DFT results

Ti6PtAl2 (space group P-62m) was studied in DFT-r2SCAN, where its average DOS within approximately ±0.2 eV of the Fermi level equals 0.889 states/eV per atom.